First-principles data

PET-OMAD-S (machine-learned potential) predicts that AlBN2 (P-4m2, #115) (remark: doubtful: the cell and its end members may not have kept one structure) has an energy of mixing from BN and AlN in the F-43m structure of 336.7 meV/atom.

PW91 predicts that Al3BN4 (P-43m, #215) has an energy of mixing from BN and AlN in the F-43m structure of 216.8 meV/atom.